DFT results

DFT-r2SCAN gives the Ti₂HfN₂ (100) surface (space group Immm) (4.6 Å thick film) a computed band gap of 0.00 eV. r2SCAN+rVV10 gives an isolated sheet of Sn₂SSe (space group Pmc2₁) (number of layers: 2) (remark: doubtful) an electron affinity of 3.49 eV. HISS gives the CoLiNa₂H₆ (112̄0) surface (space group P3̄m1) (7.5 Å thick film) a computed smallest direct gap of 4.432 eV. DFT-PBEsol gives a N-on-O substitution (site 1 of 7) in Fe₂PbP₄O₁₄ (space group P1̄) (on 1 of 28 sublattice sites) (remark: not the ground state) a net spin moment of the cell of 19 μB and a largest spin moment on one atom of 3.950 μB. PET-MAD-S 1.6 (machine-learned potential) predicts that Ba2Ag4SnGe3 (space group Amm2) has a volume of 23.9 Å³ per atom. DFT-PBEsol gives a neutral Sc vacancy (14-fold site) in Sc6ZnAl5 (space group Cmmm) (36-atom cell) a density of states within about 0.4 eV of the Fermi level of 0.556 states/eV per atom. r2SCAN+D3(BJ) predicts that Sn₂NbS₆ (space group C2/m) has a volume of 22.2 Å³ per atom. DFT (LDA) predicts that the SrTe₃ (100) surface (space group P4̄2₁m) (11.6 Å thick film) has an ionization potential of 5.33 eV. OFR2 predicts that MoCrNb (space group Imma) has an energy of formation of 0.08 eV per atom. DFT-r2SCAN gives Fe8Ga (space group I4/mmm) a density of states within about 0.2 eV of the Fermi level of 0.552 states/eV per atom, a spin polarisation near the Fermi level of -45.47 % and a largest spin moment on one atom of 2.764 μB. PBEsol+SOC gives a (100)-cut slab of PtNb (film thickness ~9 Å) a density of states within about 0.2 eV of the Fermi level of 1.014 states/eV per atom. DFT-HSE06 gives a Bi-on-Nb substitution in monoclinic fergusonite NbLuO₄ (on 1 of 4 sublattice sites) a lattice constant a of 7.086 Å, a lattice constant b of 10.90 Å, a lattice constant c of 5.092 Å, a mean distance from the doped site to its 4 nearest neighbours of 2.000 Å and a change in volume per atom of 1.848 %. r2SCAN+SOC predicts that Ga₂RhSr₆ (space group P6̄2m) (remark: doubtful: it includes the strain energy of another functional's geometry) has an energy of formation of -0.27 eV per atom. DFT-PBEsol predicts that the Ni₃Ir₈ (100) surface (space group C2/m) (8.1 Å thick film) has a work function of 5.32 eV. DFT (LDA) gives Sc₃Y₂LaO₉ (space group Cm) (remark: doubtful: it includes the strain energy of another functional's geometry) an energy of formation of -3.77 eV per atom. r2SCAN+D3(BJ)+SOC gives Mo₂W₃Ge₂Si₈ (space group C2/m) a volume of 13.5 Å³ per atom. DFT-r2SCAN predicts that IrCo (space group P-3m1) has an energy of formation of 0.05 eV per atom. DFT-PBEsol predicts that Rh₆TiHf₃Y₂ (space group I4mm) has an energy of formation of -0.83 eV per atom. DFT-r2SCAN predicts that a neutral Bi antisite on the Ca site in BiPd₃Ca (space group Imma) (30-atom simulation cell) has a density of states within about 0.4 eV of the Fermi level of 0.429 states/eV per atom. DFT-r2SCAN predicts that a neutral Mg vacancy (site 3 of 3) in Sn₃GaMg₄Ba₂ (space group P4̄m2) (30-atom simulation cell) has a density of states within about 0.4 eV of the Fermi level of 0.405 states/eV per atom. DFT-r2SCAN predicts that Cu substituting for Rh in Ir3Rh2 (space group I4/mmm) (1 in 10) has a density of states within about 0.4 eV of the Fermi level of 1.057 states/eV per atom. DFT-HSE06 predicts that a neutral Cu vacancy (6-fold site) in LaCu7O12 (space group Im-3) (40-atom cell, from the pure elements) (remark: doubtful: it includes the strain energy of another functional's geometry) has a defect formation energy of 3.26 eV. DFT-HSE06 predicts that As substituting for Ni in NiB (space group Cmcm) (1 in 12) has a density of states within about 0.4 eV of the Fermi level of 0.274 states/eV per atom. DFT-PBEsol gives the (010) surface of Y2PtGa2 (space group C2/m) (6.4 Å film) a computed band gap of 0.00 eV.